DFT results

low-density a-InGaZnO4 (5.24 g/cm³) with interstitial H, model 1 (168 atoms/cell), Fermi level at E_C, reservoir ½H2 by hybrid DFT (HSE06) (remark: a learned potential made the glass; not checked against measurements) → ΔE_f of the most stable configuration among the sites, q = +1 -0.71 eV, ΔE_f(q = -1) at the lowest-energy site, with q = -1 limited to the hydride -0.04 eV, minimum E_form over sites (q = -1, hydroxyl next to 2 trapped electrons) -0.74 eV